First-principles data

* SrCaNF [R3m], Ca vacancy, in the growth that favours it most: r2SCAN with HSE06 band edges defect formation energy at the valence band maximum (q = +3) 0.59 eV
* ZnSn2O5 [Cmcm], interstitial Zn, in the growth that favours it most: r2SCAN with HSE06 band edges (remark: further charges may be stable) defect formation energy at the valence band maximum (q = 0) 0.74 eV
* tribarium silicate [I4/mcm], Ba self-interstitial, at the defect's most favorable μ limit: r2SCAN with HSE06 band edges (remark: further charges may be stable) defect formation energy at the valence band maximum (q = +2) -1.61 eV, defect formation energy at the valence band maximum (q = +1) 2.49 eV, defect formation energy at the valence band maximum (q = 0) 6.51 eV
* tungsten dichloride dioxide [Pmc21], Cl antisite on the O site, lattice site 2a (0 0.49 0.48), host decomposition products as atomic reservoirs: r2SCAN+rVV10 with HSE06 band edges (remark: further charges may be stable) defect formation energy at the valence band maximum (q = +1) -1.70 eV, defect formation energy at the valence band maximum (q = 0) 0.62 eV
* brookite titanium dioxide, vanadium replacing Ti, at the defect's most favorable μ limit: r2SCAN with HSE06 band edges defect formation energy at the valence band maximum (q = 0) 0.16 eV
* V2O3(SeO4)2 [C2/c], Mo replacing vanadium, chemical potential limit: equilibrium with host decomposition phases: r2SCAN with HSE06 band edges defect formation energy at the valence band maximum (q = +1) -2.11 eV, defect formation energy at the valence band maximum (q = 0) 0.80 eV, defect formation energy at the valence band maximum (q = -1) 4.22 eV
* SrCuSeF [P4/nmm], O on F's site, in the growth that favours it most: r2SCAN with HSE06 band edges defect formation energy at the valence band maximum (q = 0) 0.58 eV, defect formation energy at the valence band maximum (q = -1) 0.69 eV
* Ruddlesden–Popper Nd2Ti2O5S2, H at an interstitial site, at the defect's most favorable μ limit: r2SCAN with HSE06 band edges defect formation energy at the valence band maximum (q = +1) -0.19 eV
* Cu2SiTe3 [Cc], Mn replacing Cu, 4a position (0.01, 0.25, 0.5), optimal growth conditions for forming this defect: r2SCAN+rVV10 with HSE06 band edges defect formation energy at the valence band maximum (q = +1) 0.54 eV
* kyanite (Al2SiO5) [P-1], Ti replacing Al, Wyckoff 2i, x = 0.45, y = 0.7, z = 0.7, growth conditions giving the defect its lowest formation energy: r2SCAN with HSE06 band edges defect formation energy at the valence band maximum (q = 0) 0.54 eV
* rhombohedral BaBiO3 [R-3], F on O's site, in the growth that favours it most: r2SCAN with HSE06 band edges (remark: further charges may be stable) defect formation energy at the valence band maximum (q = +1) 0.30 eV
* brownmillerite barium indate, La replacing Ba, at the defect's most favorable μ limit: r2SCAN with HSE06 band edges (remark: further charges may be stable) defect formation energy at the valence band maximum (q = +1) -1.72 eV, defect formation energy at the valence band maximum (q = 0) 0.45 eV
* La6MoO12 [R-3], O self-interstitial, at the defect's most favorable μ limit: r2SCAN with HSE06 band edges defect formation energy at the valence band maximum (q = +2) -0.08 eV
* C20H14N2O8 [P-1], Cl replacing O, 2i, frac. coords. 0.01 0.84 0.11, atomic μ fixed by the host's decomposition phases: r2SCAN+rVV10 with HSE06 band edges (remark: further charges may be stable) defect formation energy at the valence band maximum (q = +1) -0.13 eV
* NbOF3 [Cmcm], F vacancy, site 8g at 0.22 0.29 0.25, in the growth that favours it most: r2SCAN+rVV10 with HSE06 band edges (remark: further charges may be stable) defect formation energy at the valence band maximum (q = 0) 0.36 eV
* Sc11Nb3O24 [P1], Nb on Sc's site, site 1a at 0.18 0.36 0.88, in the growth that favours it most: r2SCAN with HSE06 band edges (remark: further charges may be stable) defect formation energy at the valence band maximum (q = +2) -7.13 eV, defect formation energy at the valence band maximum (q = +1) -3.25 eV, defect formation energy at the valence band maximum (q = 0) 0.94 eV
* Ba2InNbO6 [Fm-3m], In on Nb's site, in the growth that favours it most: r2SCAN with HSE06 band edges (remark: further charges may be stable) defect formation energy at the valence band maximum (q = -2) 4.42 eV
* argutite (germanium dioxide), S replacing O, at the defect's most favorable μ limit: r2SCAN with HSE06 band edges defect formation energy at the valence band maximum (q = +2) 1.42 eV, defect formation energy at the valence band maximum (q = +1) 2.15 eV
* zinc selenite [Pnma], Zn self-interstitial, at the defect's most favorable μ limit: r2SCAN with HSE06 band edges (remark: further charges may be stable) defect formation energy at the valence band maximum (q = +2) -0.67 eV
* MgZnS2 [P-4m2], Mn replacing Mg, at the defect's most favorable μ limit: r2SCAN with HSE06 band edges defect formation energy at the valence band maximum (q = +3) 0.06 eV, defect formation energy at the valence band maximum (q = +2) -0.53 eV, defect formation energy at the valence band maximum (q = +1) -0.54 eV, defect formation energy at the valence band maximum (q = 0) 0.01 eV
* Hf3SnO8 [P2], Nb replacing Hf, 1a position (0, 0, 0), optimal growth conditions for forming this defect: r2SCAN with HSE06 band edges (remark: further charges may be stable) defect formation energy at the valence band maximum (q = +1) -3.41 eV, defect formation energy at the valence band maximum (q = 0) 0.93 eV
* gallium nitride, Mn replacing Ga, at the defect's most favorable μ limit: r2SCAN with HSE06 band edges defect formation energy at the valence band maximum (q = +2) -0.83 eV, defect formation energy at the valence band maximum (q = +1) 0.12 eV
* barium magnesium niobate [P-3m1], La replacing Ba, 1a position (0, 0, 0), optimal growth conditions for forming this defect: r2SCAN with HSE06 band edges (remark: further charges may be stable) defect formation energy at the valence band maximum (q = +1) -3.53 eV
* tricalcium aluminate [I4/mmm], La replacing Ca, 4e (0, 0, 0.18), under optimal growth conditions for forming this defect: r2SCAN with HSE06 band edges defect formation energy at the valence band maximum (q = 0) 0.95 eV
* PZT 20/80 [Cmm2], Pb antisite on the Zr site, at the defect's most favorable μ limit: r2SCAN with HSE06 band edges defect formation energy at the valence band maximum (q = 0) 0.81 eV
* MgCd7O8 [P3m1], Mg antisite on the Cd site, 1b position, (x, y, z) = (1/3, 2/3, 0.49), growth chemical potentials giving the defect its lowest E_form: r2SCAN with HSE06 band edges defect formation energy at the valence band maximum (q = 0) 0.05 eV
* Ag2MgSiS4 [I-4], Mg vacancy, in the growth that favours it most: r2SCAN with HSE06 band edges (remark: further charges may be stable) defect formation energy at the valence band maximum (q = +3) 2.07 eV, defect formation energy at the valence band maximum (q = +2) 1.49 eV
* sphalerite (zinc sulfide), Cl replacing S, at the defect's most favorable μ limit: r2SCAN with HSE06 band edges defect formation energy at the valence band maximum (q = -1) 5.28 eV
* Mg2NF [I41/amd], S replacing N, at the defect's most favorable μ limit: r2SCAN with HSE06 band edges (remark: further charges may be stable) defect formation energy at the valence band maximum (q = +1) -0.74 eV
* orthorhombic lanthanum scandate, Sc self-interstitial, at the defect's most favorable μ limit: r2SCAN with HSE06 band edges defect formation energy at the valence band maximum (q = +1) 0.80 eV
* MgSnN2 [Pna21], O on N's site, site 4a at 0.08 0.62 0.38, in equilibrium with the phases into which the crystal would decompose: r2SCAN with HSE06 band edges defect formation energy at the valence band maximum (q = +1) -0.36 eV
* cubic yttrium oxide [Ia-3], Ba replacing Y, 8a position (0, 0, 0), optimal growth conditions for forming this defect: r2SCAN with HSE06 band edges (remark: further charges may be stable) defect formation energy at the valence band maximum (q = +1) 2.69 eV, defect formation energy at the valence band maximum (q = 0) 2.38 eV, defect formation energy at the valence band maximum (q = -1) 3.50 eV